First-principles data

Ge-I, interstitial C (C_i), at the measured lattice, charge +1, spin 1/2, about C2v symmetry, nucleus: Ge with 4 Ge at 2.43 to 2.45 Å, 3.44 Å from the atom with the most spin, mean of 4 alike; PBEsol on HSE06 geometries (remark: the isotropic part lacks core polarization); isotropic ⁷³Ge hyperfine coupling a: -11.8 MHz; axial ⁷³Ge hyperfine coupling b (A∥ = a + 2b): -1.55 MHz
rutile GeO2 in #136, Cr-for-Ge substitution (Cr_Ge), charge 0, spin 1, about D2h symmetry, nucleus: Ge with 6 O at 1.86 to 1.91 Å, 2.87 Å from the atom with the most spin, mean of 2 alike; r2SCAN on HSE06 geometries (remark: the isotropic part lacks core polarization); isotropic ⁷³Ge hyperfine coupling a: -13.2 MHz; axial ⁷³Ge hyperfine coupling b (A∥ = a + 2b): -0.30 MHz